B2 C1 Ni2 Y1 (I4/mmm) was studied in DFT (PBEsol), where its ρ0λ along c equals 12.07 10⁻¹⁶ Ω m².
Within DFT (PBEsol), 4H-Ag (P63/mmc) (started as P63/mmc) is found to have a ρ0λ along c of 8.850 10⁻¹⁶ Ω m² and a ΔE vs. FCC of 2.98 meV per atom.
Within r2SCAN meta-GGA, TiRuPtSi2 (I-4m2) (on the lattice of ZrRuPtSi2) is found to have a ρ0λ along c of 9.377 10⁻¹⁶ Ω m².
Within optB88-vdW, hR3-CaSi2 (at 4 GPa) is found to have a ρ0λ along c of 37.60 10⁻¹⁶ Ω m².
Mo1 Si1 Ti1 (P3m1) was studied in r2SCAN meta-GGA, where its ρ0λ along c equals 25.33 10⁻¹⁶ Ω m².
Within DFT (PBEsol), Ca1 Ga1 N1 (P4/nmm) is found to have a ρ0λ along c of 72.29 10⁻¹⁶ Ω m².
N3 Nb1 Ta2 (P-62m) was studied in r2SCAN meta-GGA, where its ρ0λ along c equals 37.24 10⁻¹⁶ Ω m².
Within DFT-LDA, hexagonal close-packed Zr is found to have a ρ0λ along c of 9.266 10⁻¹⁶ Ω m².
Li3 Zn2 (R-3m) was studied in RPBE, where its ρ0λ along c equals 16.26 10⁻¹⁶ Ω m².
L11 PtCu (R-3m) was studied in DFT-LDA, where its ρ0λ along c equals 14.23 10⁻¹⁶ Ω m².
Within r2SCAN meta-GGA, γ-CuTi-type TiAg (+1.5% (001) biaxial strain) is found to have a ρ0λ along c of 30.31 10⁻¹⁶ Ω m² and an average in-plane stress (tensile positive) of 2.190 GPa.
Within DFT (PBEsol), Hf1 N3 Nb1 V1 (I4mm) (at the lattice parameters of HfTiNbN3) is found to have a ρ0λ along c of 151.9 10⁻¹⁶ Ω m².
C3 Ti2 Zr1 (P-3m1) was studied in DFT (PBEsol), where its ρ0λ along c equals 22.66 10⁻¹⁶ Ω m².
Within LDA (VWN), Li1 Mg1 (P4/mmm) (SL with (m, n) = (1, 1)) is found to have a ρ0λ along c of 9.661 10⁻¹⁶ Ω m².
Within r2SCAN meta-GGA, Ir1 O2 (P4_2/mnm) is found to have a ρ0λ along c of 16.06 10⁻¹⁶ Ω m².
ZrVN (P4/nmm) (on the lattice of TaVN) was studied in DFT (PBEsol), where its ρ0λ along c equals 11.01 10⁻¹⁶ Ω m².
Within r2SCAN meta-GGA, Cu1 Rh1 Ti2 (P4mm) is found to have a ρ0λ along c of 13.41 10⁻¹⁶ Ω m².
hcp Re was studied in optB88-vdW, where its ρ0λ along c equals 4.495 10⁻¹⁶ Ω m².
Cu2 Mo1 Ti1 (P-6m2) was studied in r2SCAN meta-GGA, where its ρ0λ along c equals 10.40 10⁻¹⁶ Ω m².
Within DFT (PBEsol), Ge4 Ta1 W1 (P4/mmm) (at the lattice parameters of TaWSi4) is found to have a ρ0λ along c of 45.44 10⁻¹⁶ Ω m².
Within r2SCAN meta-GGA, C1 N2 Nb1 Ti2 (I4mm) (at the lattice parameters of Ti2VCN2) is found to have a ρ0λ along c of 16.92 10⁻¹⁶ Ω m².
Within r2SCAN meta-GGA, C3 Ta2 Zr1 (P-3m1) is found to have a ρ0λ along c of 10.56 10⁻¹⁶ Ω m².
Na1 Sb1 Zn1 (P4/nmm) ((001) plane strained biaxially by +2%, remaining dimensions unchanged) was studied in DFT (PBEsol), where its ρ0λ along c equals 349.6 10⁻¹⁶ Ω m² and its average in-plane stress (tensile positive) equals 1.561 GPa.
La1 Rh2 Si2 (I4/mmm) (at the lattice parameters of LaCu2Si2) was studied in DFT (PBEsol), where its ρ0λ along c equals 11.96 10⁻¹⁶ Ω m².